Simulation summary

aqueous [In(NH3)2(H2O)4]³⁺ ion, octahedral, singlet by B3LYP-D4/C-PCM with 12 explicit outer waters => mean bond length from In to ammonia 2.215 Å, mean bond length from In to water 2.243 Å, number of hydrogen bonds donated to the outer waters 11, number of hydrogen bonds accepted from the outer waters 3
aqueous [In(NH3)(H2O)5]³⁺ ion, octahedral, singlet by B3LYP-D4/C-PCM with 12 explicit outer waters => mean bond length from In to ammonia 2.216 Å, mean bond length from In to water 2.217 Å, number of hydrogen bonds donated to the outer waters 12, number of hydrogen bonds accepted from the outer waters 2